First-principles data

formula  space group  method  result
Co$_2$YSiC  Cmcm, No. 63  r2SCAN  yttrium 4d occupation number per atom 2.2; cobalt 3d occupation number per atom 7.9; occupied Co 3d band center relative to the Fermi level -2.35 eV; silicon 3p occupation number per atom 3.0; occupied Si 3p band center relative to the Fermi level -3.77 eV; carbon 2p occupation number per atom 3.2
TaV2B6  P6/mmm  r2SCAN  unscreened intraband plasma energy 5.94 eV; lowest unscreened intraband plasma energy over electric-field directions 5.47 eV; lowest bulk plasmon energy 11.68 eV; −ε$_1$/ε$_2$ at 633 nm 0.49; total solar absorptance of an opaque surface 34 %; T$_{vis}$ of a 10 nm film 30 %